Calculated properties

evGW0 gives CaGa2O4 (calcium gallate) (Pna21) a computed band gap of 6.08 eV. HSE06 predicts that Ca8Mn15NiSb16 (Cm) has a computed band gap of 0.00 eV. r²SCAN gives BaCaGaF7 (P21/c) a computed band gap of 7.21 eV. r²SCAN gives ZrTi3N (Pm-3m) a computed band gap of 0.00 eV. r2SCANh predicts that Ba7SrZn16O24 (Fmmm) has a computed band gap of 2.94 eV. HSE06 gives AgZnGaTe3 (Cc) a computed band gap of 1.11 eV. r²SCAN gives Mg18Zn8FeO27 (C2/m) a computed band gap of 1.05 eV. r²SCAN gives Ga5Ge (Cmmm) a computed band gap of 0.00 eV.